Computed values

In₂BaP₂ in #10; r²SCAN+rVV10; E(VB) − E(VB−1) 0.16 eV